First-principles data

Within r2SCAN+rVV10, perovskite LaAlO3 ((110) film at -2% biaxial strain, space group Imma) (remark: not checked against measurements) is found to have a mean La–X distance (X = bonded atom) of 2.624 Å, a shortest La–ligand distance of 2.512 Å, a La-site ECoN of 11.4, a maximum atomic displacement of La relative to its ideal position of 0.01 Å, a mean Al–X distance (X = bonded atom) of 1.879 Å and a shortest Al–ligand distance of 1.862 Å.